CoPd₄Au in No. 47 by r2SCAN -> states at the Fermi level per eV per atom of its element (Co 3d) 0.86, states at the Fermi level per eV per atom of its element (Pd 4d) 0.58, states at the Fermi level per eV per atom of its element (Au 5d) 0.22
Cu₂CoGa in No. 123 by r2SCAN -> states at the Fermi level per eV per atom of its element (Cu 3d) 0.071, states at the Fermi level per eV per atom of its element (Co 3d) 0.26, states at the Fermi level per eV per atom of its element (Ga 4s) 0.041, states at the Fermi level per eV per atom of its element (Ga 4p) 0.32